At the DFT-r2SCAN level, (110) cleavage of Al (Fm-3m) (cleaved between atomic layers spaced 1.41 Å apart) shows a rigid decohesion energy at an opening of 0.15 Å of 0.060 J/m2, a rigid decohesion energy at an opening of 0.3 Å of 0.205 J/m2, a rigid decohesion energy at an opening of 0.45 Å of 0.396 J/m2, a rigid decohesion energy at an opening of 0.6 Å of 0.606 J/m2, a rigid decohesion energy at an opening of 0.8 Å of 0.879 J/m2 and a rigid decohesion energy at an opening of 1.05 Å of 1.179 J/m2.